compound	space group	case	functional	result
Ru4Al3Si	Pmmm	-	PBEsol	density of states within about 0.2 eV of the Fermi energy 0.663 states/eV per atom; modulus of rigidity (Hill average) 123.1 GPa; aggregate Young's modulus Y (VRH) 314.1 GPa; ν (Hill average) 0.275; longitudinal acoustic velocity (polycrystalline average) 6.936 km s⁻¹; transverse acoustic velocity v_T in polycrystalline form 3.862 km s⁻¹
Hf2TiSe4Te2	P3m1	under +2.25% shear between [11-20] and [0001]	SG4	density of states within about 0.2 eV of the Fermi energy 0.263 states/eV per atom